DFT results

gas-phase dissociative ionization e⁻ + 1-C6H12 → CH2CHCH2CH2 + C2H5⁺ + 2 e⁻, parent molecule: 1-hexene / PBE0-D3(BJ)//ωB97X-D3(BJ) / thermodynamic threshold (T = 0 K): 11.75 eV
a free-standing (111) film of 2 cation layers cut from non-polar orthorhombic (Pbcn) HfO2, indexed on a 4.9 × 5.7 × 5.2 Å cell, bare / one-shot HSE06 on r²SCAN+rVV10 orbitals and geometries (remark: not checked against measurements) / surface energy per unit area (mean of both faces): 1.33 J/m^2 / total energy relative to the bulk m-phase (P21/c): 1066.5 meV per cation / E(parent bulk) − E(monoclinic P21/c bulk): 65.4 meV per cation
Si(100)-(2×1), with one H on each dimer atom, band of the antisymmetric C-H stretch of CH2 bonded to C and Si (mixed with the antisymmetric C-H stretch of CH2 bonded to two C; one mode per cell) at the reacting site after the step Si-H* + Si(nPr)Cl3 → Si-Si(nPr)Cl2* + HCl, 1.2 nm² cell / PBEsol (remark: the product may have lower forms) / harmonic frequency ω: 2983 cm-1
gas-phase dissociative ionization e⁻ + nBuSH → CH3CH2CH2CHSH⁺ + H + 2 e⁻, parent molecule: 1-butanethiol / r²SCAN-D4//ωB97X-D3(BJ) (remark: not checked against measurements) / thermodynamic threshold (T = 0 K): 10.49 eV
InGaZnO4:Sc (R3m, 25% substitution on the Ga site, [Sc] = 3.1×10²¹ cm⁻³), crystal with separate Ga and Zn layers, neutral dopants in a periodic supercell, undoped r2SCAN lattice parameters, without SOC / LAK on r²SCAN geometries (remark: not checked against measurements) / number of free carriers per dopant atom in the host bands: 0.00
gaseous InCl2(OCH2CF3)⁺, doublet, cation of: dichloro(2,2,2-trifluoroethoxo)indium / ωB97X-D3(BJ) / In(center)–Cl(ligand) distance: 2.228 Å / In–O interatomic distance: 2.317 Å / θ_Cl-In-Cl: 158 deg / smallest Cl–In–O valence angle: 98 deg / widest Cl–In–O angle: 102 deg
gaseous [BCl2(OtBu)]2 / PBE0-D3(BJ) / r(B-Cl) between the central atom and the ligand: 1.815 Å / r(B-O) between the central atom and the ligand: 1.510 Å / partial charge on the central B from IAO population analysis: 0.33 e / central-atom B charge from Bader charge analysis: 2.20 e / d(M···M), M = central atom: 2.194 Å
the reaction MoOCl4* → MoOCl3* + Cl* on Mo(110) precovered with 10.7 Si per nm², 1.12 nm² cell / rev-vdW-DF2 (remark: this method missed its lab check on clean surfaces' barriers; the surface itself rearranges; an adsorbed state may be short-lived; it may split as it lands; a ligand has nearly left the adsorbed molecule) / forward barrier Ea,fwd, referenced to the adsorbed reactant: 0.27 eV
Al substituting for Hf at the 180° domain wall on (010) in ferroelectric orthorhombic (Pca2_1) HfO2, DW type: locally Pbca with tetragonal pattern inverted and no polar-layer offset, charge: -1, defect position in nonpolar parent cell: (0, 0, 0), DW area per defect: 53 Å² / r²SCAN+rVV10 / shortest bond distance around Al at the energetically preferred domain-wall site: 1.84 Å / Bader partial charge of the aluminum atom at its most favorable site at the domain wall: 2.59 e / shortest bond distance around Al in the more stable domain: 1.84 Å / Bader atomic charge of Al in the domain where it is most stable: 2.59 e
CH2CHCHC on Al-terminated θ-CuAl2(001) / RPBE//rev-vdW-DF2 (remark: the same calculation in rev-vdW-DF2 missed its lab check) / formation energy w.r.t. CH4(g) + H2(g): 4.99 eV
protonolysis reaction WCl5(g) + HCOOH(g) → W(HCOO)Cl4(g) + HCl(g) / ωB97M-V//ωB97X-D3(BJ) / Eckart tunnelling correction κ for the highest-energy TS at 100 °C: 1 / Eckart tunnelling correction κ for the highest-energy TS at 200 °C: 1 / Eckart tunnelling correction κ for the highest-energy TS at 300 °C: 1 / Eckart tunnelling correction κ for the highest-energy TS at 400 °C: 1
InSe monolayer, free-standing, with one top-side Se point vacancy and one Fe atom / rev-vdW-DF2 on r²SCAN+rVV10 geometries (remark: not checked against measurements; leaving the opening costs more) / through-layer migration barrier for an atom landing on the upper face, relative to its landing site: 0.88 eV / Eb(bottom→top) through the sheet, referenced to the landing site: 0.49 eV / Eb for penetration through the sheet, from the most stable site: 1.96 eV
gaseous C5F10O, name: perfluoro(3-methyl-2-butanone) / ωB97M-V//ωB97X-D3(BJ) / energy of the relaxed cation relative to the cation at the neutral geometry: -0.50 eV / E(anion//anion) − E(anion//neutral): -0.68 eV
AlIr (space group No. 221), Ni substituting for Al at the (110) antiphase boundary, shift vector 1/2[1-11], laterally offset from the ideal fault structure / r2SCAN / Bader charge of Ni at the site nearest the fault plane: 0.24 e / shortest interatomic distance from Ni at the site adjacent to the fault plane (closest site): 2.536 Å / Bader charge of Ni far from the fault: 0.31 e / nearest-neighbor distance of Ni far from the fault: 2.602 Å / relaxation volume at a bulk-like site far from the fault plane: -2.2 Å³
a-InGaZnO4 (low density, 5.53 g/cc), Ga atom (neighbours O at 1.84, 1.85 and 1.86 Å; nearest metal Zn at 3.15 Å; 1.89 Å from the defect) with the most spin in its sphere at an O vacancy (charge +1; the missing O was bonded to 2 In and 1 Ga; nearest metals Ga at 1.9 Å, In at 1.9 Å, In at 2.5 Å, Zn at 3.2 Å and In at 3.5 Å) / r2SCAN (remark: a learned potential made the glass; this form is never the stable one in HSE06) / s-orbital spin population in the atom's PAW sphere: 0.053 electrons / p contribution to the atom's net spin in its projector augmented-wave (PAW) sphere: 0.070 electrons / d-orbital spin population in the atom's PAW sphere: 0.014 electrons
a-MoO3 with 4.1 OH/nm² (Mo native oxide model), reaction O-H* + Ru(C6H6)(chd) → O-Ru(C6H6)(chd·H)* (Ru(C6H6)(chd) = (benzene)(1,3-cyclohexadiene)ruthenium), supercell area 1.46 nm², p_gas = 10 Pa / transition-state theory on HSE06-D3(BJ)//r²SCAN+rVV10 (remark: r2SCAN+rVV10 missed its lab check on sticking probabilities; a lower path may exist; from a constrained structure, not a true saddle; its electronic state is in doubt; one patch of a glass that a learned potential made; with estimated vibrations) / kB T² d ln k/dT for the reaction from the adsorbed state at 250 °C: 1.43 eV / log10[k(250 °C)/s⁻¹] for the adsorbed precursor state reacting: -1.2 / common logarithm of the rate coefficient for the reverse process (per second) at 250 °C: -1.6 / log10 of the gross forward rate per site in s⁻¹ at 250 °C, not corrected for the reverse reaction: -1.5
the reaction TaI* → Ta* + I* on N-terminated ε-TaN(10-11) / harmonic transition-state theory on RPBE//rev-vdW-DF2 / log10 of the forward rate constant in s⁻¹ at 200 °C: 4.7 / log10 of the forward rate constant in s⁻¹ at 300 °C: 6.0 / log10 of the forward rate constant in s⁻¹ at 400 °C: 7.0 / log10 of the backward rate constant in site⁻¹ s⁻¹ at 300 °C and unit coverages: 11.0
Ta (space group No. 229), diffusion of interstitial C / r²SCAN+rVV10 + harmonic transition-state theory on rescaled r²SCAN geometries and vibrations (remark: the same calculation in r2SCAN missed its lab check on diffusivities) / log10 diffusivity (m²/s, T = 100 °C): -27.5 / log10 diffusivity (m²/s, T = 400 °C): -18.2 / log10 diffusivity (m²/s, T = 800 °C): -13.8 / activation energy for diffusion from the Arrhenius slope at 400 °C: 1.55 eV / log10 D0 (D0 in m²/s, T = 400 °C): -6.5
reactant complex of the gas-phase ligand exchange Ni(tmeda)Cl2 + SiH2Cl2 → NiH(tmeda)Cl + SiHCl3, triplet; tmeda: tetramethylethylenediamine / ωB97M-V//ωB97X-D3(BJ) (remark: not checked against measurements) / enthalpy relative to the separated reactants at 298 K: -25.7 kJ mol⁻¹
amorphous SiO2 with 4.1 OH per nm², reaction O-SiHMe2* + H2O → O-SiMe2(OH)* + H2 (co-reactant's ligand exchange; following O-H* + SiH2Me2 → O-SiHMe2* + H2; the grafted Si is bonded to one O of the surface), 1.45 nm² cell / rev-vdW-DF2//r²SCAN+rVV10 (remark: not checked against measurements; one patch of a glass that a learned potential made) / adsorption energy before reaction (negative if bound): -0.47 eV / energy of the separated products relative to the separated reactants: -1.24 eV / reaction energy ΔE, separated reactants → separated products, at the most favorable site found: -1.31 eV / product-complex energy relative to the separated reactants (products adsorbed, not yet desorbed): -1.28 eV / desorption energy of the gaseous product: 0.04 eV
Hf in place of one Si atom 4.2 Å below the Si-terminated MnP-type RhSi(011) surface, axes b < a < c / rev-vdW-DF2 (remark: this method missed its lab check on pure metals; a whole plane shifted sideways, so it may depend on the slab's size) / substitutional formation energy E_form (Hf supplied by solid hafnium, Si removed to solid silicon): 1.07 eV
single Mo adatom on W(110) covered by one pseudomorphic Au layer / PBEsol (remark: the same calculation in r2SCAN+rVV10 missed its lab check on metal adatoms; the added element's arrangement is assumed) / E_ads (vs. isolated atom, negative = bound): -3.154 eV
bond cleavage in CH2OH* yielding CHOH* and H* on the Mo/N-terminated (001) facet of β-phase Mo2N / optB88-vdW//rev-vdW-DF2 (remark: not checked against measurements; the program warned about an electronic state) / ΔE of reaction with adsorbates at infinite separation: 0.18 eV
0°-aligned heterobilayer with a WSe2 bottom layer, a MoSe2 top layer and the stacking sequence AbA CaC, stacking listed bottom to top, anions in uppercase, layers strained to a common in-plane lattice constant / LDA (remark: not checked against measurements) / computed bandgap: 1.16 eV
polar orthorhombic (Pca21) ZrO2 with La on 6.25% of the cation sites, Ti on 3.12% of the cation sites and compensating vacancies on 1.56% of the O sites, stress-free, one quasi-random Zr29La2TiO63 cell, single domain, axis 1 the long one and 3 along the polarization as counted from fluorite / HSE06 (remark: not checked against measurements) / elastic stiffness coefficient c11 (Voigt notation): 273 GPa / elastic stiffness coefficient c22 (Voigt notation): 360 GPa / elastic stiffness coefficient c33 (Voigt notation): 358 GPa / elastic stiffness coefficient c23 (Voigt notation): 115 GPa / elastic stiffness coefficient c13 (Voigt notation): 78 GPa / elastic stiffness coefficient c12 (Voigt notation): 102 GPa
L12 Al3Sc (space group Pm-3m) / TASK (remark: not checked against measurements) / ballistic conductance per unit area across the (001) plane: 0.568 ×10¹⁵ S/m² / ballistic conductance per unit area across the (110) plane: 0.558 ×10¹⁵ S/m² / ballistic conductance per unit area across the (111) plane: 0.532 ×10¹⁵ S/m² / mean ballistic G/A, averaged over all planes: 0.556 ×10¹⁵ S/m²
dissociative electron attachment to gas-phase SnF3I yielding SnF3⁻ + I / PBE0-D3(BJ)//ωB97X-D3(BJ) (remark: not checked against measurements) / thermodynamic threshold (T = 0 K): -1.56 eV
isolated neutral Cu–Ga atom pair, lowest electronic state found, relative to the separated-atom limit / scalar-relativistic LDA (remark: not checked against measurements) / V(r = 0.25 Å): 9275.9 eV / V(r = 0.3 Å): 6056.0 eV / V(r = 0.35 Å): 4092.7 eV / V(r = 0.4 Å): 2752.5 eV / V(r = 0.45 Å): 1912.1 eV / V(r = 0.5 Å): 1374.6 eV
dissociative electron capture by gaseous MoOS to give MoS + O⁻ / B2GP-PLYP-D3(BJ)//ωB97X-D3(BJ) (remark: not checked against measurements) / thermodynamic threshold (T = 0 K): 5.32 eV
gas-phase dissociative ionization e⁻ + Hdmae → (CH3)2NCH2CH2⁺ (rearranged) + OH + 2 e⁻, parent molecule: 2-dimethylaminoethanol / CCSD(T)//ωB97X-D3(BJ) / thermodynamic threshold (T = 0 K): 8.75 eV
the reaction SiCl(CH3)3* → Si(CH3)3* + Cl* on Ru(0001) / rev-vdW-DF2 / d(Si–Cl) at the transition state for the bond being cleaved: 2.42 Å / magnitude of the imaginary frequency at the transition state in the rigid-slab approximation: 128 cm-1 / transition-state net Bader charge of the adsorbate: -0.02 e / ΔE_ZPE‡ for the forward reaction: -0.01 eV
bare Cu(111) surface, isopropoxodimethylaluminium adsorbed on a full inhibitor layer of acetylacetone (enol) (bound by Hacac → C5H7O2* + ½ H2; 2.7 per nm²), less one molecule per cell,, slab cell with a surface area of 1.48 nm² / transition-state theory on optB88-vdW//r²SCAN+rVV10 (remark: not checked against measurements; with estimated vibrations) / Arrhenius activation energy of molecular desorption at 250 °C: 1.83 eV / log10 k_des (k_des in s⁻¹) for desorption of the intact molecule at 150 °C: -3.0 / log10 k_des (k_des in s⁻¹) for desorption of the intact molecule at 250 °C: 1.2 / log10 k_des (k_des in s⁻¹) for desorption of the intact molecule at 350 °C: 4.0